Simulation summary

crystal, space group, case, functional, volume [Å³/atom]
ZrTaSi3C5, Cm, -, SevenNet-l3i5 (machine-learned potential), 12.3
Sc5Ag4In, P4/mmm, +0.75% (001) biaxial strain, PBEsol, 19.9